[r2SCAN+rVV10] a single Ni adatom at an A step (with a square microfacet) of Re(0001) (remark: this method missed its lab check on metal adatoms): adsorption energy at the step foot, relative to the free atom (negative = bound) = -5.316 eV